hybrid DFT (HSE06) run on 2H-CuInO2, point defect V(In) finished: (2-/3-) thermodynamic transition level above the valence band edge = 1.20 eV, (2-/3-) thermodynamic transition level below the conduction band edge = 0.48 eV
r²SCAN with HSE06 band edges run on tetragonal La2O5S2Ti2 in I4/mmm, point defect V(S) (remark: further charges may be stable; By its imaginary polar vibration the perfect crystal would distort at 0 K, and these numbers are for the undistorted form) finished: (2+/+) thermodynamic transition level above the valence band edge = 2.07 eV, (2+/+) thermodynamic transition level below the conduction band edge = 0.00 eV, (+/0) thermodynamic transition level above the valence band edge = 2.07 eV, (+/0) thermodynamic transition level below the conduction band edge = 0.00 eV
hybrid DFT (HSE06) run on orthorhombic AsCdPSi in I2_12_12_1, point defect Nb(Si) finished: (+/0) thermodynamic transition level above the valence band edge = 0.60 eV, (+/0) thermodynamic transition level below the conduction band edge = 1.24 eV, (0/-) thermodynamic transition level above the valence band edge = 1.44 eV, (0/-) thermodynamic transition level below the conduction band edge = 0.41 eV
r²SCAN+rVV10 with HSE06 band edges run on CdBeTe2 in I-42d, Cd on Te's site finished: (-/2-) thermodynamic transition level above the valence band edge = 2.35 eV, (-/2-) thermodynamic transition level below the conduction band edge = 0.38 eV
PBE0 run on tetragonal HfO4Si in I4_1/amd, Y(Hf)-H(i) complex finished: (+/0) thermodynamic transition level above the valence band edge = 0.41 eV, (0/2-) thermodynamic transition level above the valence band edge = 5.52 eV
r²SCAN with HSE06 band edges run on tetragonal O3PbTe, point defect V(Te) (remark: further charges may be stable) finished: (+/0) thermodynamic transition level above the valence band edge = 1.57 eV, (+/0) thermodynamic transition level below the conduction band edge = 2.25 eV, (0/2-) thermodynamic transition level above the valence band edge = 1.65 eV, (0/2-) thermodynamic transition level below the conduction band edge = 2.18 eV, (2-/4-) thermodynamic transition level above the valence band edge = 2.08 eV, (2-/4-) thermodynamic transition level below the conduction band edge = 1.74 eV
r²SCAN+rVV10 with HSE06 band edges run on monoclinic GePdS2Se in C2/m, point defect V(S), site 4i at 0.13 0 0.96 finished: (2+/0) thermodynamic transition level above the valence band edge = 0.42 eV, (2+/0) thermodynamic transition level below the conduction band edge = 1.62 eV, (0/-) thermodynamic transition level above the valence band edge = 1.29 eV, (0/-) thermodynamic transition level below the conduction band edge = 0.75 eV, (-/2-) thermodynamic transition level above the valence band edge = 1.75 eV, (-/2-) thermodynamic transition level below the conduction band edge = 0.30 eV
hybrid DFT (HSE06) run on orthorhombic Na2Se3 in Pnma, point defect H(i) finished: (+/-) thermodynamic transition level above the valence band edge = 0.63 eV, (+/-) thermodynamic transition level below the conduction band edge = 0.77 eV